Computed values

[HSE] AgAlO2 [P63/mmc]: net magnetization = 0.00 Bohr magnetons per atom
[r²SCAN] CaPb3Te4 [R-3m]: mass density = 7.06 g/cm³, energy relative to the most stable decomposition products = 14 meV/atom, E_coh per atom = 3.30 eV atom⁻¹
[HSE] ZnAlAsS [R3m]: calculated direct band gap = 2.22 eV, mass density = 3.85 g/cm³, energy relative to the most stable decomposition products = 2 meV/atom
[HSE] NaV4O8 [Cm]: calculated direct band gap = 1.38 eV
[r2SCAN+rVV10] In4As3Se [Pm-3m]: mean atomic volume = 22.9 Å³/atom
[r²SCAN] Mg(BF4)F [C2/c]: elongation of the crystal's equilibrium form = 2.14, flatness of the equilibrium crystal habit = 1.15, fraction of the Wulff shape covered by the predominant {hkl} family = 64 %, weighted surface energy of the Wulff shape = 0.36 J m⁻², E_f of a 5 nm nanoparticle = -3.353 eV atom⁻¹, Wadell sphericity of the Wulff polyhedron = 0.81
[r2SCAN+rVV10] Pb5Bi2S8 [P-3m1]: net magnetization = 0.00 Bohr magnetons per atom
[r²SCAN] orthorhombic Ba2LaCu3O7: maximum local magnetic moment = 0.42 μ_B, net magnetization = 0.00 T, abs((N_↑ − N_↓)/(N_↑ + N_↓)) at EF = 0.00 %, energy advantage of parallel spin alignment over the best alternative arrangement = -28 meV per magnetic atom
[r²SCAN] TaMnIr2 [P4/mmm]: mean atomic volume = 14.8 Å³/atom
[HSE] LiMg2IO6 [R3]: calculated Eg = 4.93 eV
[r²SCAN] CaAgIn4 [Cmcm]: modulus of rigidity = 20 GPa, modulus of elasticity = 54 GPa
[vdW-DF-cx] Ge2As2Se5 [P-3m1]: ΔEf = -0.18 eV atom⁻¹
[r²SCAN] ordered Hg0.5Cd0.5Te [R3m]: incompressibility = 40 GPa
[r²SCAN] ScZr6N8 [Fm-3m]: mean atomic volume = 12.5 Å³/atom
[r²SCAN] YRu3Si2 [P6/mmm]: ΔEf = -0.69 eV atom⁻¹
[r²SCAN] LaAu4(211) surface [I4/mmm]: surface energy γ = 0.85 J m⁻²
[HSE] SrZnFe(PO4)2 [P-1]: mean atomic volume = 12.1 Å³/atom
[r²SCAN] GdNiAl2 [Cmcm]: elongation of the crystal's equilibrium form = 1.01, flatness of the equilibrium crystal habit = 1.17, fraction of the Wulff shape covered by the predominant {hkl} family = 23 %, weighted surface energy of the Wulff shape = 1.517 J m⁻², E_f of a 5 nm nanoparticle = -0.421 eV atom⁻¹, Wadell sphericity of the Wulff polyhedron = 0.96
[r²SCAN] Ba2Y2O5 [C2/m]: net magnetization = 0.00 Bohr magnetons per atom
[r²SCAN] SrWN3 [P1]: calculated Eg = 1.33 eV
[r²SCAN] beta-ZrSi, isolated Ti solute atom: solution energy of Ti on the Zr site = -1.31 eV, enthalpy of solution of Ti substituting for Zr at the solubility limit = 0.27 eV, misfit volume of substitutional titanium on the zirconium sublattice = -5.1 Å^3
[r²SCAN] Pu2Cu7 [Cmcm]: maximum local magnetic moment = 4.93 μ_B, net magnetization = 0.98 T, abs((N_↑ − N_↓)/(N_↑ + N_↓)) at EF = 55 %, energy advantage of parallel spin alignment over the best alternative arrangement = 6 meV per magnetic atom
[r²SCAN] Zr2TaOs5B2 [P4/mbm]: net magnetization = 0.00 Bohr magnetons per atom
[r2SCAN+rVV10] Cu2InTe3 [Cc]: modulus of rigidity = 17 GPa, modulus of elasticity = 46 GPa
[r²SCAN] Mg4Mo2O9(114) surface [C2/c]: surface energy γ = 0.95 J m⁻²
[GGA-PBEsol] CaNi4B [P6/mmm]: mass density = 6.57 g/cm³, energy relative to the most stable decomposition products = -7 meV/atom, Fermi-level density of states = 0.50 per eV per atom
[derived from HSE06, and from the study of self-trapping (r2SCAN, with the carrier's self-interaction removed), with any spin-orbit correction] Zr3GeO8 [I-42m]: calculated bandgap with any SOC correction, minus the depth of the hole polaron level = 4.36 eV
[the study of adsorption in BEEF-vdW (on RPBE's structures)] NiPdSi2(011) surface [P21/m], slab: large: BEEF-vdW error estimate for E_ads(H) = 0.09 eV, BEEF-vdW error estimate for E_ads(S) = 0.11 eV, spread of the difference between the H* and S* binding energies across the BEEF-vdW ensemble = 0.12 eV
[band alignment (HSE06, as a correction to r2SCAN+rVV10)] Li2TcI6(0001) surface [R-3]: HSE06 min(CBO, VBO) vs. CdTe = -0.67 eV, hole barrier height Φh from CdTe (HSE06, most stable facet) = 0.89 eV, HSE06 conduction band offset relative to CdTe for the most stable surface = -0.67 eV
[HSE] Cu2HgSiTe2Se2 [C2]: calculated direct band gap = 0.80 eV, calculated band gap with SOC = 0.70 eV
[r²SCAN] Sm3InC [Pm-3m], (111) surface: WF = 3.22 eV
[r2SCAN+rVV10] chalcopyrite CuInS2: mass density = 4.81 g/cm³, energy relative to the most stable decomposition products = -34 meV/atom, E_coh per atom = 3.85 eV atom⁻¹ [expt.: density 4.71 g/cm³ (chalcopyrite)]